Computed values

Compound & Symmetry & Case & Theory & Remark & Result & observed \\
\hline
CsCl-type AlCo & - & (110) slab, 12.0 Å film & r²SCAN & - & D(E) averaged from about 0.2 eV below to about 0.2 eV above EF 0.455 states/eV per atom & - \\
YTaSe6 & Pm & - & r²SCAN+D3(BJ) & - & E_form -1.0 eV atom⁻¹ & - \\
MgZn5O6 & P3m1 & Cl substituting for O (site 2 of 6), 1 in 18 & SCAN & doubtful: it includes the strain energy of another functional's geometry & energy of substitution 2.8 eV & - \\
AlSb & - & (110) slab, 10.9 Å film & r²SCAN & - & theoretical band gap Eg 0.8 eV & bulk AlSb (cubic, F-43m): band gap 1.62 eV (298 K) \\
low quartz (SiO2) & - & (0001) slab, 10.9 Å film & PW91 & - & conduction band minimum below the vacuum level 4.7 eV & SiO2 (amorphous): electron affinity 0.9 eV (298 K) \\
hexagonal CuCo & P-6m2 & (11-20) slab, 5.0 Å film & GGA-PBE & - & surface energy γ 1.9 J m⁻² & - \\
orthorhombic MoWTe4 & Pmmn & ultrathin sheet, 2 layers & GGA-PBE & - & VBM depth below vacuum 4.6 eV & - \\
triclinic BPS3O & P1 & - & MACE-MPA-0 (machine-learned potential) & - & transverse sound velocity vt of the polycrystalline aggregate 3.445 km/s; Debye characteristic temperature from elastic data 436.3 K & - \\
monoclinic Nb3TaO10 & Pm & - & GGA-PBEsol & - & average electron effective mass 1.12 m_e & - \\
orthorhombic ZnMgF4 & Cmmm & (100) slab, 9.7 Å film & LDA & - & VBM depth below vacuum 9.0 eV & - \\
rhombohedral Sn2GeSi & R3m & neutral Sn_Si, 28-atom cell, from the pure elements & GGA-PBEsol & - & formation energy E_f -0.1 eV & - \\
tetragonal In3AsP2 & P4mm & - & GGA-PBE & - & lattice constant a 3.996 Å; unit-cell edge length c 8.595 Å; ρ 5.823 g/cc; average nearest-neighbor distance ⟨dNN⟩ 2.617 Å; shortest nearest-neighbor distance 2.382 Å & - \\
tetragonal CoRh4Fe5 & P4/m & - & PW91 & doubtful: the average over energy may be far from the value at the Fermi level itself, and can even change the other way & D(E) averaged from about 0.4 eV below to about 0.4 eV above EF 0.983 states/eV per atom; spin polarisation of the electronic states near the Fermi level -58.52 % & - \\
cubic elpasolite CrKRb2F6 & - & (110) slab, 12.7 Å film & GGA-PBE & - & average nearest-neighbor distance ⟨dNN⟩ 2.182 Å; geometric slab thickness excluding atomic radii 11.71 Å; shortest nearest-neighbor distance 1.894 Å & - \\
Co3Au & Pm-3m & - & GGA-PBEsol & - & lattice constant a 3.642 Å; ρ 12.85 g/cc; average nearest-neighbor distance ⟨dNN⟩ 2.575 Å; shortest nearest-neighbor distance 2.575 Å & - \\
InS & P63/mmc & sheet, 1 layer & PET-OMat-S+D3(BJ) (machine-learned potential) & - & cleaving energy 0.3 J m⁻² & - \\
monoclinic Al4SbPAs2 & Pm & - & PET-OMAD-S (machine-learned potential) & - & G_VRH 33.45 GPa; Hill Young's modulus EH 85.65 GPa; maximum zone-centre phonon frequency ω_max of the modelled cell 390.8 cm⁻¹; excess enthalpy over a mechanical mixture of Pmc21 Al2PAs and Pmc21 Al2SbAs 24.50 meV atom⁻¹; polycrystalline Poisson's ratio ν (Hill average) 0.280; Vickers hardness (empirical model) 5.051 GPa & - \\
YSc3In2N6 & C2/m & - & GGA-PBEsol & - & average electron effective mass 0.30 m_e & - \\
SnGe2 & P-3m1 & Al substituting for Sn, 1 in 8 & GGA-PBE & doubtful & D(E) averaged from about 0.4 eV below to about 0.4 eV above EF 0.142 states/eV per atom & - \\
tetragonal SnHf3O8 & I-42m & - & HSEsol & doubtful: it includes the strain energy of another functional's geometry & excess enthalpy over a mechanical mixture of P42/nmc HfO2 and P42/nmc SnO2 -13.13 meV atom⁻¹ & - \\
orthorhombic SnSi3O8 & Pmmm & Ag_Si (site 1 of 3), 1 in 9 & MACE-MPA-0 (machine-learned potential) & - & energy of substitution 9.9 eV & - \\
trigonal Al2GaAsSb2 & P3m1 & Sn_Sb (next to 1 Al and 3 Ga), 1 in 8 & GGA-PBE & - & theoretical HOMO-LUMO gap 0.000 eV & - \\
rhombohedral Ga2AlScO6 & R3 & - & MACE-MPA-0 (machine-learned potential) & - & E_form -2.7 eV atom⁻¹ & - \\
alpha-AlTi3C2 & - & Hf_Ti (3-fold site), 1 in 24 & r²SCAN & - & energy of substitution 0.3 eV & - \\
orthorhombic Ag5Cl3Br2 & Immm & (100) slab, 5.9 Å film & GGA-PBEsol & - & average nearest-neighbor distance ⟨dNN⟩ 2.680 Å; geometric slab thickness excluding atomic radii 4.138 Å; shortest nearest-neighbor distance 2.607 Å & - \\
cubic FeHfSe & F-43m & (110) slab, 6.1 Å film & GGA-PBEsol & doubtful & average nearest-neighbor distance ⟨dNN⟩ 2.399 Å; geometric slab thickness excluding atomic radii 4.083 Å; shortest nearest-neighbor distance 2.369 Å & - \\
monoclinic NiPtGeSi & P2_1/m & (010) slab, 3.6 Å film & r²SCAN & - & vacuum work function 4.7 eV & - \\
chalcopyrite-type NaPN2 & - & (110) slab, 7.0 Å film & r²SCAN & - & conduction band minimum below the vacuum level 2.1 eV & - \\
hexagonal AgLaO2 & P6_3/mmc & (11-20) slab, 9.6 Å film & GGA-PBE & - & theoretical lowest direct band-gap energy E_dir 2.331 eV & - \\
monoclinic TaAlO4 & C2/m & (100) slab, 5.8 Å film & HSE06@PBE & - & theoretical lowest direct band-gap energy E_dir 6.354 eV & - \\
Ga2Al3Sb5 & Cm & neutral Al vacancy (site 2 of 3), 30-atom cell & GGA-PBE & doubtful: the moment doesn't fit the electron count, so bands are partly filled on this k-mesh & theoretical widest band gap in the vicinity of the Fermi level 0.480 eV; theoretical HOMO-LUMO gap 0.000 eV & - \\
hexagonal Nb3S4 & P6_3/m & - & GGA-PBEsol & doubtful & D(E) averaged from about 0.4 eV below to about 0.4 eV above EF 0.389 states/eV per atom & - \\